SnS<sub>2</sub>, two-dimensional crystal, uniaxial ε = -1.6% along the shortest lattice translation by GGA-PBE -> calculated minimum direct band gap 1.803 eV
cubic Cu<sub>3</sub>N, -2.4% strain applied along the [001] axis by AM05 -> energy difference ΔE with respect to the unstrained lattice 6.725 meV/atom, σ (uniaxial, tension positive) -6.902 GPa
tetragonal TaTiSr<sub>2</sub>Se<sub>6</sub> (P4/mmm, #123) by SevenNet-l3i5 (machine-learned potential) -> enthalpy of formation -1.21 eV/atom
tetragonal Sn<sub>2</sub>Ni<sub>9</sub>Sb (I4/mmm, #139), -3% strain applied along the [100] axis by SevenNet-l3i5 (machine-learned potential) -> V/N 12.9 Å³ per atom
trigonal HgCdSTe (P3m1, #156) by GGA-PBE (remark: without LO-TO splitting) -> highest optical phonon frequency at Γ 239 1/cm
tetragonal HfGeO<sub>4</sub> (P-4m2, #115), in the HfTiO<sub>4</sub> lattice by r2SCANh -> calculated energy gap 2.10 eV
SnI2, sheet, on the lattice of GeI2 by PBE0@PBE -> calculated minimum direct band gap 3.901 eV
TiS2 (P-3m1), +2% biaxial strain in the (0001) plane by r2SCAN+rVV10 -> energy difference ΔE with respect to the unstrained lattice 7.850 meV/atom, ⟨σ<sub>∥</sub>⟩ (tension positive) 3.429 GPa